Computed values

| Formula | System | Functional | Remark | Thermodynamically stable charge state at EF = E_VBM of orthorhombic Hf0.5Zr0.5O2 [e] | Thermodynamically stable charge state at EF = E_CBM of orthorhombic Hf0.5Zr0.5O2 [e] |
|---|---|---|---|---|---|
| O vacancy with added N near the interface of orthorhombic Hf0.5Zr0.5O2(100) on amorphous SiO2 | offset 0.7 Å from interface no. 1 toward the interior of the orthorhombic Hf0.5Zr0.5O2 | hybrid DFT (HSE06) | one site in one model; shallow levels aren't counted; includes a wider rearrangement of the stack; its depth differs with its charge | 4 | -1 |